According to r²SCAN+rVV10 with HSE06 band edges, Pm-3m MgAu(110) on Pnma BaSi2O5(100), fit 2 (remark: this method failed a lab check: a barrier's change between two metals on one substrate) has an electron barrier of 1.73 eV and a hole barrier of 4.95 eV.

According to HSE06+SOC, the Hg0.25Cd0.6875Mg0.0625Te/InSb0.875P0.125 heterojunction grown on InSb(110) (remark: a layer has next to no gap; this method failed a lab check: barrier for electrons) has an electron barrier from the first layer into the second of -0.456 eV.

According to r²SCAN+rVV10, Cu2O (110)/DyNiSb (110) has a work of separation of 2.38 J/m², a shortest distance across of 2.20 Å and an interface dipole of 0.0363 eV.

According to r²SCAN+rVV10, tetragonal magnesium manganese(III) oxide (space group I41/amd, #141) has an energy given off on taking up solid Mg of 3.52 eV per Mg atom and a mass that the first step takes up as Mg of 4.3 %.

At the r²SCAN+rVV10 level, NbSe2 (0001)/AgAlSe2 (110), lattice match 3 shows a shortest distance across of 2.93 Å and an interface dipole of 0.0574 eV.

According to r²SCAN+rVV10, RuAl(110) on CaO(110) (rock salt structure) (remark: this method failed a lab check: a work of adhesion's change between two substrates) has a work of separation of 1.72 J/m², a work of adhesion (at most twice the metal's surface energy) of 1.72 J/m² and a contact angle of 111 degrees.

At the r²SCAN+rVV10 level, ZnSe (110)/Sb2S3 (100) shows a work of separation of 0.254 J/m², a shortest distance across of 2.53 Å and an interface dipole of 0.950 eV.

According to DFT-r2SCAN, rhombohedral HfTiC2 (space group R-3m, #166) has a volume of 11.3 Å³ per atom.

According to r²SCAN+rVV10, ScPt (110)/KF (100), lattice match 2 has a shortest distance across of 2.14 Å and an interface dipole of 3.55 eV.

According to r²SCAN+rVV10 with HSE06 band edges, an Au (111) contact on CaCl2 (100) (remark: this method failed a lab check: a barrier's change between two metals on one substrate) has an electron barrier of 3.73 eV and a hole barrier of 3.31 eV.

According to r²SCAN+rVV10, monoclinic La2Ir2Si (space group C2/c, #15) has a work of adhesion to Mg(0001) by r2SCAN+rVV10 of 1.76 J/m².

At the r²SCAN+rVV10 with HSE06 band edges level, F-43m ZnTe(110) on Fm-3m CaF2(110) shows a valence offset (film less substrate) of 5.30 eV and a conduction offset (film less substrate) of -2.16 eV.

At the r²SCAN+rVV10 with HSE06 band edges level, Pm-3m Sr3BiN(100) on F-43m ZnS(100), fit 2 shows a valence offset (film less substrate) of 2.55 eV and a conduction offset (film less substrate) of -0.128 eV.

According to r²SCAN+rVV10 with HSE06 band edges, the RuAl2 (001)/InP (111)B heterojunction has a valence offset (film less substrate) of 1.13 eV and a conduction offset (film less substrate) of 0.341 eV.

According to r²SCAN+rVV10, Au (100)/SrAl4O7 (100) (remark: this method failed a lab check: work of separation) has a work of separation of 0.645 J/m².

According to DFT-r2SCAN, cubic Li3Tl (space group Fm-3m, #225) has a density of 5.11 g/cm³, an energy above competing phases of -6 meV/atom, a cohesive energy of 1.96 eV/atom and a states at Fermi level of 0.36 per eV per atom.

At the r²SCAN+rVV10 level, LuMg (111)/hexagonal MoTe2 (0001) shows a shortest distance across of 2.89 Å and an interface dipole of -1.27 eV.

At the r²SCAN+rVV10 level, P-31m SrSb2O6(10-12) on P21/c TaON(100) shows a work of separation of 1.31 J/m², a shortest distance across of 1.99 Å and an interface dipole of -0.482 eV.

At the r²SCAN+rVV10 level, YPt2 (111)/AlPO4 (0001) (remark: this method failed a lab check: work of separation) shows a work of separation of 2.70 J/m².

According to r²SCAN+rVV10, Y2C (10-14)/CdSnAs2 (110) (remark: this method failed a lab check: work of separation) has a work of separation of 2.06 J/m².

At the r²SCAN+rVV10 level, Co2MnSi (110)/SnO (001) shows a shortest distance across of 2.41 Å and an interface dipole of 0.868 eV.

According to r²SCAN+rVV10, In (101)/CuS2 (100) has a work of separation of 0.791 J/m², a shortest distance across of 2.68 Å and a contact potential of -1.42 eV.

According to r²SCAN with HSE06 band edges, the MoSi2/InP (100) contact (remark: this method failed a lab check: a barrier's change between two contacts on one III–V crystal; this method failed a lab check: a barrier's change between two nitrides or other such compounds on Si or Ge) has an electron barrier of 0.408 eV and a hole barrier of 0.928 eV.

According to r²SCAN+rVV10, IrAs3 (100)/BaZrO3 (100) has a work of separation of 0.871 J/m², a shortest distance across of 1.82 Å and an interface dipole of 2.71 eV.